perovskite SrHfO3 with 1 Sc and 1 Ta both substituting for Hf per 8 formula units, lowest arrangement found, stress-free, space group P-1, pseudocubic axes a ≤ b ≤ c
functional: r²SCAN+rVV10
remark: not checked against measurements
lattice parameter along the a axis: 4.061 Å
unit-cell edge length b: 4.063 Å
cell parameter along the c axis: 4.064 Å
cell volume divided by the number of formula units: 67.06 Å^3
⟨B–X–B⟩ angle (B = octahedral cation, X = bridging anion): 158.3 °
largest departure of a unit-cell angle from 90°: 0.2 °

gas-phase dissociative ionization e⁻ + SiH(NEt2) → SiH⁺ + NEt2 + 2 e⁻
functional: B2GP-PLYP-D3(BJ)//ωB97X-D3(BJ)
remark: not checked against measurements
0 K thermochemical threshold energy: 11.90 eV

non-crystalline Ga-Zn oxide of metal composition Ga:Zn = 1:5, O atom (bonded to 4 Zn; 3.35 Å from the defect) at an O vacancy (charge +2; the missing O was bonded to 1 Ga and 2 Zn; nearest metals Zn at 2.3 Å, Zn at 2.6 Å, Zn at 2.7 Å, Zn at 2.7 Å and Ga at 3.1 Å)
functional: DFT (r2SCAN)
remark: such values missed their lab check; a learned potential made the glass; includes a lasting rearrangement of the glass
¹⁷O quadrupole coupling constant (C_Q): 2.47 MHz
electric field gradient asymmetry parameter: 0.83

one P atom filling a monovacancy 4.3 Å beneath the Rh(111) surface
functional: r²SCAN+rVV10 on rescaled rev-vdW-DF2 geometries
remark: the same calculation in rev-vdW-DF2 missed its lab check on pure metals; the slab may have a lower magnetic state
E_form(P_Rh) with respect to PH3(g) − 3/2 H2(g) and solid Rh: -0.23 eV

surface reaction TiCl2* + H* → TiCl* + HCl* on the Al-terminated Al3Ti(110) surface
functional: r²SCAN+rVV10//rev-vdW-DF2
remark: this method puts whole depositions too far uphill
reaction energy with each species adsorbed separately: 1.99 eV

(-112)-oriented twin boundary within monoclinic ZrO2
functional: DFT (PBEsol)
remark: not checked against measurements; a lower structure may exist; may depend on the cell's size
γ_GB: 1.285 J/m^2

surface-bound Al(CH3) on the (10-11) facet of ruthenium, 0.93 nm² cell
functional: RPBE//rev-vdW-DF2
remark: not checked against measurements
mean formation energy per adsorbate at 1.1 per nm², against Al(s), CH4(g) and H2(g): -1.08 eV
mean formation energy per adsorbate at 2.2 per nm², against Al(s), CH4(g) and H2(g): -1.09 eV
mean formation energy per adsorbate at 5.4 per nm², against Al(s), CH4(g) and H2(g): -1.02 eV
mean formation energy per adsorbate at 6.5 per nm², against Al(s), CH4(g) and H2(g): -0.94 eV
mean formation energy per adsorbate at 7.6 per nm², against Al(s), CH4(g) and H2(g): -0.82 eV
mean formation energy per adsorbate at 8.6 per nm², against Al(s), CH4(g) and H2(g): -0.71 eV

monoclinic HfO2, Ni interstitial defect (Ni_i), charge +3, spin 1/2, about C1 symmetry, nucleus: Hf with 7 O at 2.02 to 2.23 Å and 1 Ni at 2.56 Å, 2.56 Å from the atom with the most spin
functional: PBEsol on HSE06 geometries
remark: hardly checked against measurements for such a metal; the isotropic part lacks core polarization
¹⁷⁷Hf isotropic hyperfine parameter a_iso: -3.63 MHz
¹⁷⁷Hf anisotropic hyperfine parameter b (A∥ = a + 2b): -0.41 MHz